orthorhombic AlZnAsSe (Pmm2) by r²SCAN+rVV10 -> total magnetic moment per atom 0.00 μB/atom
SrHf2O2N2 (R-3m) by rev-vdW-DF2 -> total magnetic moment per atom 0.00 μB/atom